Computed values

We ran r2SCAN with HSE06 band edges on interstitial Ti in Al7BN8 (Cm) (an ordered alloy) (remark: a lower state may be missing; the guest may have taken a host atom's site; less sure for a partly filled d or f shell; a charge may not be stable; the host's gap may be too narrow) and found that its (2+/1+) level relative to the valence band maximum is 3.18 eV, its (2+/1+) level's depth below the conduction band minimum is 1.91 eV, its (1+/0) level relative to the valence band maximum is 3.35 eV and its (1+/0) level's depth below the conduction band minimum is 1.74 eV.

We ran HSEsol on the Hf–Hf complex (Hf_{La}–Hf_{La}) in A-La₂O₃ (lowest-energy configuration for each charge state) (remark: its two charges lie on unlike sites or axes; not checked against measurements) and found that its (2+/0) level relative to the valence band maximum is 4.58 eV.

We ran ωB97M-V/SMD//B3LYP-D4 on the aqueous cleavage of the Ge-Ge bond of GeH2(GeH3)-GeH3 (a cluster model of germanium) by F⁻ (no further explicit waters, etchant at 1 mol/L, direct path with no adduct) (remark: this method missed its lab check; with so few waters the separated reactants lie too high, so the etchant seems too reactive) and found that its reactant complex (RC) electronic energy relative to infinitely separated reactants is -3.7 kJ mol⁻¹ and its ΔE_elec of the product complex vs. separated reactants is 37.5 kJ mol⁻¹.

We ran DFT (r2SCAN) on Si interstitial near the SiO₂/Si₃N₄ interface (6.6 Å into amorphous Si₃N₄ from interface 2, bonded to 4 N at charge +4 and to 1 H + 2 N + 1 Si at charge -2) (remark: one site in one model; its rebonding leaves an atom further out short of a bond; the defect moves or rebonds away from this site; not converged with the cell's size; the same calculation in HSE06 missed its lab check) and found that its effective U for charge state +2 is 1.50 eV and its effective U for charge state +1 is -0.27 eV.